We ran r2SCAN+rVV10 on the silver gallium sulfide (110) (I-42d)/lithium bromide (110) (Fm-3m) interface and found that its interface separation energy is 0.397 J/m², its minimum interfacial distance is 2.46 Å and its potential step due to the interface dipole is 0.889 eV.

We ran r2SCAN+rVV10 on the titanium nitride (100) (Fm-3m)/cadmium diarsenide (110) (I4_122) interface (remark: this method failed a lab check: work of separation) and found that its interface separation energy is 0.795 J/m².

We ran r2SCAN+rVV10 on the hafnium disulfide (0001) (P-3m1)/cadmium selenide (110) (F-43m) interface and found that its interface separation energy is 0.221 J/m², its minimum interfacial distance is 3.32 Å and its potential step due to the interface dipole is -0.00720 eV.

When R-3m Ge4As2Te7(0001) on R-3c Al2O3(0001) is calculated with r2SCAN+rVV10, the interface separation energy is 0.470 J/m², the minimum interfacial distance is 2.92 Å and the potential step due to the interface dipole is -0.961 eV.

When the silver aluminum selenide (110) (I-42d)/calcium fluoride (111) (Fm-3m) interface is calculated with r2SCAN+rVV10, the interface separation energy is 0.620 J/m², the minimum interfacial distance is 1.72 Å and the potential step due to the interface dipole is 1.16 eV.

When the lanthanum oxide (0001) (P-3m1)/arsenic telluride (100) (C2/m) interface is calculated with r2SCAN+rVV10, the interface separation energy is 0.245 J/m², the minimum interfacial distance is 2.99 Å and the potential step due to the interface dipole is -0.0188 eV.

When I-42m NiSi3P4(100) on I4/mmm CsAuCl3(001) is calculated with r2SCAN+rVV10, the interface separation energy is 0.143 J/m², the minimum interfacial distance is 3.24 Å and the potential step due to the interface dipole is 0.448 eV.

We ran r2SCAN+rVV10 on the Ni3Sn4(100) (C2/m)/lanthanum hexaboride (111) (Pm-3m) interface and found that its interface separation energy is 2.10 J/m², its minimum interfacial distance is 1.94 Å and its work function of the film minus that of the substrate is 0.624 eV.

We ran r2SCAN+rVV10 on the ZrRu(111) (Pm-3m)/bismuth(0001) (R-3m) interface and found that its interface separation energy is 2.68 J/m², its minimum interfacial distance is 2.87 Å and its work function of the film minus that of the substrate is -0.0355 eV.

We ran r2SCAN+rVV10 on Fm-3m CaTe(100) on P42/nmc HfO2(001) and found that its interface separation energy is 0.758 J/m², its minimum interfacial distance is 2.25 Å and its potential step due to the interface dipole is -0.417 eV.

We ran r2SCAN+rVV10 on the interface between titanium(0001) and potassium chloride (001) (remark: this method failed a lab check: a work of adhesion's change between two substrates) and found that its work of interfacial separation per unit area is 0.530 J/m², its interfacial work of adhesion (bounded above by 2γ of the metal) is 0.532 J/m² and its contact angle is 141 degrees.

When P3121 Se(10-10) on F-43m AlSb(111)A, fit 2 is calculated with r2SCAN+rVV10, the interface separation energy is 0.999 J/m², the minimum interfacial distance is 2.37 Å and the potential step due to the interface dipole is -0.0443 eV.